polar orthorhombic (Pca21) HfO2 with La on 12.5% of the cation sites and compensating vacancies on 3.12% of the O sites, (001) film at +2% biaxial strain, one quasi-random Hf28La4O62 cell, single domain, axis 1 the long one and 3 along the polarization as counted from fluorite / LDA (remark: not checked against measurements; the polar phase is strongly distorted) / elastic constant C44: 75 GPa / elastic constant C55: 48 GPa / elastic constant C66: 73 GPa
polar orthorhombic (Pca21) HfO₂ with La on 12.5% of the cation sites and F on 6.25% of the anion sites, unstressed, one Hf₂₈La₄O₆₀F₄ special quasi-random structure, single-domain, long axis labelled 1, positive 3 along the polarization relative to the fluorite parent phase / LDA (remark: not checked against measurements) / elastic constant C44: 84 GPa / elastic constant C55: 87 GPa / elastic constant C66: 109 GPa
thulium-doped HfO₂ in the polar Pca2_1 phase, Tm on 6.25% of cation sites with compensating V_O on 1.56% of O sites, unstressed, one Hf₃₀Tm₂O₆₃ special quasi-random structure, single-domain, long axis labelled 1, positive 3 along the polarization relative to the fluorite parent phase / r2SCAN (remark: not checked against measurements) / elastic constant C44: 90 GPa / elastic constant C55: 82 GPa / elastic constant C66: 122 GPa
magnesium-doped Hf₀.₅Zr₀.₅O₂ in the polar Pca2_1 phase, Mg on 6.25% of cation sites with compensating V_O on 3.12% of O sites, (111) film with εxx = εyy = -2% in the film plane, one quasirandom Hf₁₅Zr₁₅Mg₂O₆₂ supercell, monodomain, index 1 for the long axis, index 3 for the polarization direction relative to fluorite / LDA (remark: not checked against measurements) / elastic constant C44: 75 GPa / elastic constant C55: 84 GPa / elastic constant C66: 100 GPa
magnesium-doped Hf₀.₇₅Zr₀.₂₅O₂ in the polar Pca2_1 phase, Mg on 3.12% of cation sites with compensating V_O on 1.56% of O sites, unstressed, one Hf₂₃Zr₈MgO₆₃ special quasi-random structure, single-domain, long axis labelled 1, positive 3 along the polarization relative to the fluorite parent phase / PBEsol (remark: not checked against measurements) / elastic constant C44: 83 GPa / elastic constant C55: 82 GPa / elastic constant C66: 119 GPa
polar orthorhombic (Pca21) HfO2 with La on 6.25% of the cation sites and compensating vacancies on 1.56% of the O sites, with the dopants filling adjacent cation planes in turn, normal to the polar phase's b axis, stress-free, Hf30La2O63 cell, single domain, axis 1 the long one and 3 along the polarization as counted from fluorite / LDA (remark: not checked against measurements) / elastic constant C44: 92 GPa / elastic constant C55: 88 GPa / elastic constant C66: 124 GPa